First-principles data

r2SCAN+rVV10 predicts that AgCuHgSnTe4 (I-4, tetragonal) has a mean on site force constant (Ag) of 55 N/m, a mean on site force constant (Cu) of 71 N/m, a mean on site force constant (Hg) of 57 N/m, a mean on site force constant (Sn) of 137 N/m and a mean on site force constant (Te) of 110 N/m.
PBEsol+U gives Sr2Cu3O5 (Cmmm, orthorhombic) a static permittivity of 14.7.
DFT-r2SCAN predicts that Y3Ag3TeS8 (R-3m, rhombohedral) has a vibrational free energy (50 K) of 27 meV/atom, a vibrational free energy (100 K) of 21 meV/atom, a vibrational free energy (200 K) of -3 meV/atom, a vibrational free energy (298 K) of -38 meV/atom, a vibrational free energy (600 K) of -188 meV/atom and a vibrational free energy (1000 K) of -447 meV/atom.
r2SCAN+rVV10 gives Pr2BC (C2/m, monoclinic) a rms displacement at 298 K (Pr, a) of 0.093 Å, a rms displacement at 298 K (Pr, b) of 0.092 Å, a rms displacement at 298 K (Pr, c) of 0.089 Å, a rms displacement at 298 K (B, a) of 0.109 Å, a rms displacement at 298 K (B, b) of 0.103 Å and a rms displacement at 298 K (B, c) of 0.090 Å.